Simulation summary

- RhSi [No. 62], C interstitial (Cᵢ), another low site, C next to 1 Si and 3 Rh, 1.50 Å from the nearest ideal Si site: r2SCAN d_min(C-Si) 1.83 Å, d_min(C-Rh) 1.94 Å